Calculated properties

vdW-DF-cx run on GaGe₂SbTe₅ (space group #156), V_Te⁰ (next to 6 Ge), 36-atom supercell finished: density of states within about 0.4 eV of the Fermi level = 0.318 states/eV per atom